With r²SCAN, we obtain for intermetallic Mn4NiPt5 [Pmmm, no. 47] a ΔE_f of -0.63 eV per atom.